Computed values

Sc4Rh2CoPd(10-10) slab in R-3m, d_slab = 6.5 Å by r2SCAN => surface energy 1.8 J/m²
SrO2(010) slab in C2/c, d_slab = 5.7 Å by r2SCAN+rVV10 => surface energy 1.4 J/m²
LaRhAsO(100) slab in P4/nmm, d_slab = 4.1 Å by PBEsol => surface energy 1.1 J/m²
Ta8Au(001) slab in I4/mmm, d_slab = 6.8 Å by HISS (remark: doubtful: it includes the strain energy of another functional's geometry) => surface energy 3.1 J/m²
Ti2Pt2GaSb(110) slab in I-42d, d_slab = 10.7 Å by LAK (remark: doubtful: it includes the strain energy of another functional's geometry) => surface energy 1.6 J/m²
Pd3Ge4(11-20) slab in R-3m, d_slab = 7.9 Å by LDA (remark: doubtful: it includes the strain energy of another functional's geometry) => surface energy 1.2 J/m²
EuAuAs(11-20) slab in P6_3/mmc, d_slab = 6.6 Å by PBEsol => surface energy 1.0 J/m²
Sc3Ir2Co(10-10) slab in P-3m1, d_slab = 11.6 Å by HISS (remark: doubtful: it includes the strain energy of another functional's geometry) => surface energy 2.3 J/m²